With rVV10, we obtain for a sheet of Ga2SnI6 in R3 (4 layers) an electron affinity of 4.18 eV. Calculations on a (11-20)-oriented surface of SrPtZn in No. 187 (10.8-Å-thick slab) with r²SCAN yield a surface energy γ of 0.94 J m⁻². Calculations on neutral titanium on the antimony site in Ti2TaSb in No. 131 (32-atom simulation cell, with respect to the elemental phases) with rev-vdW-DF2 (remark: doubtful: it includes the strain energy of another functional's geometry) yield a formation energy of 0.50 eV. Calculations on In7As3Sb4 in No. 160 with GGA-PBEsol yield a GH of 21.52 GPa, a Hill-averaged Young's modulus of 56.01 GPa, an elastic stiffness constant C11 of 79.18 GPa, an elastic stiffness constant C12 of 33.45 GPa and an elastic stiffness constant C13 of 28.01 GPa. With GGA-PBEsol, we obtain for a neutral Ti vacancy (14-fold site) in Ti3IrO in I4/mcm (30-atom cell, from the pure elements) a formation energy of 2.20 eV. With r²SCAN, we obtain for a substitutional yttrium impurity at the titanium site in titania-II (1 in every 8 substituted) a cell spin magnetic moment of 1 μB and a largest atomic spin magnetic moment of 0.234 μB. Calculations on the (11-20) surface of RhCo3Ni2 in P3m1 (7.6 Å film) with vdW-DF-C09 yield an electron work function of 4.29 eV. Calculations on a neutral missing lead atom in PbRu2ZrO6 in No. 146 (40-atom simulation cell, with respect to the elemental phases) with PET-OMat-S (machine-learned potential) yield a formation energy of 0.51 eV. With r²SCAN, we obtain for a (11-20)-oriented surface of MgPbSnSe3 in No. 156 (4.1-Å-thick slab) an E_vac − E_VBM of 5.26 eV. Calculations on a substitutional tin impurity at the bismuth site in KBiO2 in No. 15 (1 in every 8 substituted) with vdW-DF-cx yield a cell spin magnetic moment of 1 μB and a largest atomic spin magnetic moment of 0.398 μB. Calculations on a (0001)-oriented surface of TaSn2 in No. 180 (7.4-Å-thick slab) with MACE-MPA-0 (machine-learned potential) yield a surface energy γ of 0.97 J m⁻². With PBEsol+DMFT, we obtain for a (11-20)-oriented surface of TiBiSe2 in No. 187 (3.5-Å-thick slab) a theoretical band gap Eg of 0.00 eV. With r2SCAN+D3(BJ), we obtain for a substitutional silicon impurity at the aluminum site in TaPt6Al in No. 123 (1 in every 4 substituted) a DOS near EF (about ±0.4 eV) of 0.327 states/eV per atom. Calculations on a slab cut parallel to the (110) plane of MgAg2Cu (about 11 Å thick, with gold in place of the outermost silver) with BEEF-vdW yield a DOS near EF (about ±0.2 eV) of 0.298 states/eV per atom. Calculations on Ca4Ag3Bi in R-3m with SOGGA yield an atomic volume of 25.4 Å3/atom. With HSE, we obtain for a (110)-oriented surface of CrRh in No. 123 (7.4-Å-thick slab) a magnetic moment per atom of 1.88 μB/atom. Calculations on a neutral missing titanium atom (site 1 of 2) in Ti6C5F in No. 12 (supercell of 36 atoms) with GGA-PBEsol yield a DOS near EF (about ±0.4 eV) of 0.267 states/eV per atom. Calculations on a substitutional chlorine impurity at the oxygen site (next to 5 Li and 1 Ru) in Li3RuO4 in No. 13 (1 in every 16 substituted) with evGW0@r2SCAN yield a theoretical width of the largest electronic gap close to EF of 2.226 eV and a theoretical energy of the lowest unoccupied state relative to the highest occupied state of 2.226 eV. Calculations on RuTlTeO6 in P312 with GGA-PBEsol yield a DOS near EF (about ±0.2 eV) of 0.335 states/eV per atom, a DOS spin polarization near EF of -37.85 %, a GH of 31.78 GPa, a Hill-averaged Young's modulus of 76.61 GPa, an elastic stiffness constant C11 of 202.5 GPa and an elastic stiffness constant C12 of 90.61 GPa. Calculations on a (11-20) film of Hf4InC2Sb (about 8 Å thick (on the ordered crystal's own axes)) with DFT-LDA yield a DOS near EF (about ±0.2 eV) of 0.537 states/eV per atom. With SevenNet-l3i5 (machine-learned potential), we obtain for a substitutional selenium impurity at the oxygen site (next to 4 Ca) in Ca2Ru2O7 in No. 141 (1 in every 28 substituted) a substitutional energy of 4.01 eV. With r²SCAN, we obtain for a (001)-oriented surface of Eu5Pd2 in No. 15 (11.4-Å-thick slab) a surface energy γ of 0.76 J m⁻². With GGA-PBEsol, we obtain for a (100)-oriented surface of ordered Cd0.8Zn0.2Te in No. 82 (5.1-Å-thick slab) an electron affinity of 3.82 eV. With r2SCAN+D3(BJ), we obtain for Pd9Cu2Bi in No. 123 a DOS near EF (about ±0.4 eV) of 0.765 states/eV per atom.